DFT results

## PtCoSc2 (P4/mmm)
DFT (r2SCAN) results
absolute value of the spin moment μS at the Sc site (SOC included): 0.18 μ_B
absolute value of the spin moment μS at the Co site (SOC included): 1.41 μ_B
total spin moment (SOC included): 0.64 μB per formula unit

## AlVTa (Imma)
DFT (r2SCAN) results
absolute value of the spin moment μS at the V site (SOC included): 0.61 μ_B

## HfCe3K3S8 (R-3m)
r2SCAN+rVV10 results
absolute value of the spin moment μS at the Ce site (SOC included): 0.98 μ_B
total spin moment (SOC included): 0.99 μB per formula unit

## FeMoTa4 (P4/mmm)
DFT (r2SCAN) results
absolute value of the spin moment μS at the Fe site (SOC included): 1.61 μ_B

## Cr4PuSe8 (R-3m)
DFT (r2SCAN) results
absolute value of the spin moment μS at the Cr site (SOC included): 2.91 μ_B
absolute value of the spin moment μS at the Pu site (SOC included): 4.37 μ_B
absolute value of the spin moment μS at the Se site (SOC included): 0.15 μ_B
total spin moment (SOC included): 15.90 μB per formula unit

## MoLiFr2I6 (Fm-3m)
r2SCAN+U+rVV10 results
absolute value of the spin moment μS at the Mo site (SOC included): 2.55 μ_B

## Cs2AgCmI6 (Fm-3m)
r2SCAN+rVV10 results
Cm-site μ_spin magnitude (incl. SO coupling): 6.64 μ_B

## PuNa2CsI6 (R3)
r2SCAN+rVV10 results
absolute value of the spin moment μS at the Pu site (SOC included): 4.76 μ_B
total spin moment (SOC included): 4.87 μB per formula unit

## ThGdKTe6 (Amm2)
r2SCAN+rVV10 results
absolute value of the spin moment μS at the Gd site (SOC included): 7.03 μ_B
total spin moment (SOC included): 7.00 μB per formula unit

## CrK2Te3O12 (C2/m)
DFT (r2SCAN) results
absolute value of the spin moment μS at the Cr site (SOC included): 1.63 μ_B

## MnCd2TlBr8 (P-1)
r2SCAN+U+rVV10 results
absolute value of the spin moment μS at the Mn site (SOC included): 4.10 μ_B
total spin moment (SOC included): 4.01 μB per formula unit

## IrGdRb2O6 (Fm-3m)
DFT (r2SCAN) results
absolute value of the spin moment μS at the Gd site (SOC included): 6.81 μ_B
absolute value of the spin moment μS at the Ir site (SOC included): 0.58 μ_B